First-principles data

formula, space group, system, theory, remark, "bond distance r_Nb–N (bond with the largest elongation, ε_tensile = 12.5%) [angstrom]", "bond distance r_Nb–N (bond with the largest elongation, ε_tensile = 15%) [angstrom]", "bond distance r_Nb–N (bond with the largest elongation, ε_tensile = 17.5%) [angstrom]", "bond distance r_Nb–N (bond with the largest elongation, ε_tensile = 20%) [angstrom]", "bond distance r_Nb–N (bond with the largest elongation, ε_tensile = 22.5%) [angstrom]", "bond distance r_Nb–N (bond with the largest elongation, ε_tensile = 25%) [angstrom]"
NbN, "Fm3̄m, cubic", "in tension along [211], other stresses relaxed", r2SCAN meta-GGA, "in r2SCAN the structure is unstable, or nearly so, even before it's strained", 2.298, 2.329, 2.368, 2.413, 2.465, 2.524